Calculated properties

Formula  Symmetry  System  Theory  Remark  Result
TaSi  P6$_{3}$/mmc  -  LDA  doubtful  mean Fermi velocity 3.855 10⁵ m/s
indium antimonide (InSb)  Pmmn  -2.25% uniaxial strain along [100]  PBEsol+D3  doubtful  mean Fermi velocity 10.21 10⁵ m/s
ordered EuCd$_{0.5}$Zn$_{0.5}$  P4/mmm  at 3 GPa  r²SCAN  -  mean Fermi velocity 2.528 10⁵ m/s; largest spin moment on one atom 6.499 μB
CoNiGeSi  Pmm2  -1% biaxial strain in the (100) plane  GGA-PBEsol  -  mean Fermi velocity 3.143 10⁵ m/s; energy relative to the unstrained cell 1.533 meV/atom; mean in-plane stress, positive in tension -1.778 GPa
ordered Cd$_{0.75}$Zn$_{0.25}$  Pm$\bar{3}$m  -  LAK  doubtful  mean Fermi velocity 15.04 10⁵ m/s
B1 silver(I) fluoride  -  -  GGA-PBE  -  mean Fermi velocity 2.104 10⁵ m/s
LiAg2Bi  Fm-3m  -  GGA-PBE  -  mean Fermi velocity 7.795 10⁵ m/s
Fe$_{2}$CoPd  P4/mmm  -  GGA-PBEsol  doubtful  mean Fermi velocity 3.694 10⁵ m/s
InAl$_{2}$  I4/mmm  at 4 GPa  revPBE  -  mean Fermi velocity 12.44 10⁵ m/s
L12 LaPb3  Pm-3m  -1% biaxial strain in the (001) plane  r²SCAN  doubtful  mean Fermi velocity 5.440 10⁵ m/s
ordered Hf$_{0.5}$Zr$_{0.5}$N  P$\bar{6}$m2  -  PW91  doubtful  mean Fermi velocity 4.620 10⁵ m/s
B2 IrAl  Pm-3m  -  GGA-PBE  -  mean Fermi velocity 4.363 10⁵ m/s; Drude plasma energy (mean over directions) 4.367 eV; resistivity times mean free path, ρλ (mean over directions) 22.90 10⁻¹⁶ Ω m²